Simulation summary

1. InAlSb2 (P-4m2), neutral missing In atom (v_In), 32-atom simulation cell: SOGGA11 (remark: doubtful) net spin magnetization integrated over the cell 0.000 μB, maximum local spin moment 0.000 μB
2. MgZnS2 (P-4m2), Ga substituting for Zn, 1 in 8: AM05 net spin magnetization integrated over the cell 0.925 μB, maximum local spin moment 0.260 μB
3. HfGe2SiO8 (Pm), Ag-for-Si substitution (Ag_Si), site fraction 1/4: r2SCAN net spin magnetization integrated over the cell 1 μB, maximum local spin moment 0.290 μB
4. Zn4Se3Te (Pmm2), Sb substituting for Te, 1 in 4: EV93 (remark: doubtful: the moment doesn't fit the electron count, so bands are partly filled on this k-mesh) net spin magnetization integrated over the cell 0.771 μB, maximum local spin moment 0.147 μB
5. Ba3ScTi2O9 (P-3m1), neutral missing O atom (v_O) (next to 1 Sc and 1 Ti), 30-atom simulation cell: vdW-DF-C09 (remark: doubtful) net spin magnetization integrated over the cell 0.000 μB
6. delafossite silver aluminum oxide (R-3m), Cu-for-Al substitution (Cu_Al), site fraction 1/7: OFR2 net spin magnetization integrated over the cell 2 μB, maximum local spin moment 0.859 μB
7. LiCaN (P42/mmc), neutral H interstitial defect (H_i), 24-atom simulation cell: r²SCAN+rVV10 (remark: doubtful) net spin magnetization integrated over the cell 0.111 μB, maximum local spin moment 0.006 μB
8. In7Te10 (R32), Mo-for-In substitution (Mo_In) (site 1 of 3), site fraction 1/14: r²SCAN+rVV10 (remark: doubtful: a missing or small moment may come from starting with too little spin, or none) net spin magnetization integrated over the cell 1 μB, maximum local spin moment 0.947 μB
9. NdH2O2Cl (P21/m), neutral missing O atom (v_O) (site 1 of 2), 24-atom simulation cell: SCAN+rVV10 net spin magnetization integrated over the cell 12 μB, maximum local spin moment 2.636 μB
10. Mg4Cd4Se5Te3 (Pm), In-for-Mg substitution (In_Mg) (site 2 of 4), site fraction 1/8: HSE06 (remark: doubtful) net spin magnetization integrated over the cell 0.000 μB, maximum local spin moment 0.000 μB
11. YSc2GaN4 (Pm), neutral missing N atom (v_N) (next to 1 Ga, 1 Sc and 2 Y), 32-atom simulation cell: PBEsol (remark: doubtful: the moment doesn't fit the electron count, so bands are partly filled on this k-mesh) net spin magnetization integrated over the cell 0.852 μB, maximum local spin moment 0.051 μB
12. YScO3 (R3), Pb substituting for Sc (site 2 of 2), 1 in 8: r2SCAN net spin magnetization integrated over the cell 1 μB, maximum local spin moment 0.185 μB